DFT results

| crystal | space group | case | method | remark | isotropic component of the ⁹¹Zr hyperfine tensor [MHz] |
|---|---|---|---|---|---|
| monoclinic ZrO2 | P21/c | La on Zr's site next to N on O's site, charge +3, spin 1/2, on the O site with 3 Zr at a mean 2.09 Å, about C1 symmetry, nucleus: Zr with 7 O at 2.04 to 2.31 Å, 3.08 Å from the atom with the most spin | HSE | the isotropic part is numerically unsure by about 3 MHz; the isotropic part lacks core polarization | -15.4 |